First-principles data

With r²SCAN, we obtain for monoclinic TiSnO4 (space group No. 13) (m/n superlattice, m = 1, n = 1) a mean separation ⟨d⟩ between titanium and its 6 closest neighbors of 1.969 Å and a mean separation ⟨d⟩ between tin and its 6 closest neighbors of 2.074 Å.